At the PBE level, Li4Ta5Os4Al3 (P-43m) shows a formation energy from the elements of -0.34 eV atom⁻¹.
At the PBE level, hexagonal LiCaAs (#194) shows a density ρ of 3.23 g/cm³, an energy above the convex hull of competing phases of 27 meV atom⁻¹ and a crystal binding energy relative to isolated atoms of 3.20 eV atom⁻¹.
According to r²SCAN, cubic Ru₂NbIn (#225) has a density ρ of 10.68 g/cm³, a crystal binding energy relative to isolated atoms of 5.72 eV atom⁻¹ and a DOS(E_F) of 0.043 per eV per atom.
At the r2SCAN+U level, orthorhombic MnFeCr₂O₈ (#51) shows a calculated direct band gap of 0.76 eV.
At the r²SCAN level, orthorhombic MgMnVO₄ (#74) shows a formation energy from the elements of -2.57 eV atom⁻¹.
At the r²SCAN level, rhombohedral B₁₃C₂ (#166) shows a density ρ of 2.46 g/cm³, a crystal binding energy relative to isolated atoms of 6.47 eV atom⁻¹ and a DOS(E_F) of 0.221 per eV per atom. Experiment gives B6.5C (alloy, R-3m) a density of 2.44 g/cm³ (X-ray).
According to r2SCAN+rVV10, RbCa2BrCl4 (I4/mcm) has a density ρ of 3.01 g/cm³, an energy above the convex hull of competing phases of 56 meV atom⁻¹ and a crystal binding energy relative to isolated atoms of 4.06 eV atom⁻¹.
According to PBE, trigonal Rb₂NbF₆ (#164) has a formation energy from the elements of -2.99 eV atom⁻¹.
According to r2SCAN+U, cubic uranyl oxide (#223) has a density ρ of 11.86 g/cm³, an energy above the convex hull of competing phases of 495 meV atom⁻¹ and a DOS(E_F) of 0.28 per eV per atom. Experimentally, UO3 (orthorhombic) has a density of 8.34 g/cm³ (theoretical density).
At the r²SCAN level, orthorhombic zinc(II) chloride (#60) shows a density ρ of 3.73 g/cm³, an energy above the convex hull of competing phases of 94 meV atom⁻¹ and a crystal binding energy relative to isolated atoms of 2.64 eV atom⁻¹. Experimentally, ZnCl2 (phase not stated) has a cohesive energy of 2.73 eV per atom (heats of formation). Experimentally, ZnCl2 (tetragonal) has a density of 2.91 g/cm³ (298 K).
At the HSE06 level, orthorhombic ThClF₃ (#63) shows a V/N of 16.6 Å3/atom.
According to an optimally tuned hybrid, orthorhombic KBF₂(OH)₂ (#19) has a calculated bandgap energy of 11.17 eV.